Crystal, Space group, System, Theory, Remark, Result
Ba2CBi, I-42d, (110) surface, RPBE, relaxed again to a volume 8% larger than its try's, N adsorption energy (RPBE) -0.72 eV
rhombohedral rubidium germanium triiodide, -, -, G₀W₀@r2SCAN (with r2SCAN's spin-orbit coupling added), -, calculated G0W0+SOC direct band gap 1.18 eV; calculated difference between the direct and fundamental band gaps (G0W0+SOC) 0.02 eV
W13Mo3S31, R3m, -, r2SCAN+rVV10, -, shear elastic modulus 40 GPa; modulus of elasticity in tension 97 GPa
tetragonal SrAg4PdAl4Si4O18, No. 141, -, DFT-r2SCAN, -, average volume per atom 18 Å³/atom
orthorhombic Rh3In5GaTe, No. 42, -, DFT-r2SCAN, -, formation enthalpy -0.4 eV atom⁻¹
hexagonal Fe7Al2Si4, No. 191, -, DFT-r2SCAN, -, mass per unit volume 5.73 g/cm3; E_hull (compound itself excluded from the hull) 113 meV atom⁻¹; cohesive energy Ec 4.67 eV atom⁻¹; D(EF) 0.44 per eV per atom
triclinic AuAl7F24, No. 2, nonmagnetic calculation, r2SCAN0, -, average volume per atom 11 Å³/atom
orthorhombic Zr5CTe3, No. 25, -, DFT-r2SCAN, -, net spin moment 0.0 Bohr magnetons per atom
Cu2HgSiSe3S, Cm, -, DFT-HSE06, -, calculated bandgap energy 1.1 eV
RbLiSn2, I41/acd, -, r2SCAN+rVV10, -, average volume per atom 38 Å³/atom
orthorhombic ordered Ba0.5Sr0.5I2, No. 19, -, DFT-HSE06, -, calculated bandgap energy 4.8 eV
triclinic Hf3Ti3C2N3, No. 1, dilute Cu solute, DFT-r2SCAN, -, Cu solution energy E_sol 2.70 eV; ΔH_sol(Cu) at saturation 2.81 eV; change in crystal volume on incorporating a single copper impurity 9.6 Å3; excess of the dissolution enthalpy at saturation over its element-referenced value 0.11 eV